TiCoSi [C2/m]; PBEsol; V/N 14.1 Å3/atom
CaGaPt<sub>2</sub>Si [P4/nmm]; r2SCAN+D3(BJ)-ATM; V/N 17.8 Å3/atom
Ir<sub>3</sub>Zn<sub>7</sub> [C2/m]; SevenNet-l3i5 (machine-learned potential); V/N 14.4 Å3/atom
GeO<sub>4</sub>Pb<sub>2</sub> [Pmc2<sub>1</sub>]; PBEsol; V/N 17.0 Å3/atom
BeIn2GeN4 [I-42m]; SevenNet-0 (machine-learned potential); V/N 12.6 Å3/atom
Cu<sub>2</sub>S<sub>3</sub>SiTeZn [Cm]; PBEsol; V/N 19.4 Å3/atom
Mn<sub>2</sub>PdPtTe<sub>8</sub> [C2/m]; PBEsol; V/N 24.0 Å3/atom
Ba2AuP [Fm-3m]; HSE06; V/N 30.6 Å3/atom
BaSe<sub>6</sub>Ta<sub>2</sub> [C2/m]; PBEsol; V/N 29.8 Å3/atom
CoIr<sub>3</sub>Zr<sub>4</sub> [Pm]; PBEsol; V/N 17.4 Å3/atom
CrLaS<sub>3</sub> [Pnma]; SevenNet-l3i5 (machine-learned potential); V/N 19.9 Å3/atom
LaScPd5PtSi [Cm]; SevenNet-l3i5 (machine-learned potential); V/N 17.9 Å3/atom
Hf2Ti2Al3 [Cmmm]; r2SCAN; V/N 17.5 Å3/atom
AgAuCuIn [P3m1]; r2SCAN; V/N 17.5 Å3/atom
Pt<sub>12</sub>W [Im-3]; r2SCAN; V/N 15.8 Å3/atom
Al<sub>6</sub>TaW<sub>4</sub> [Amm2]; PET-OMAD-S (machine-learned potential); V/N 15.2 Å3/atom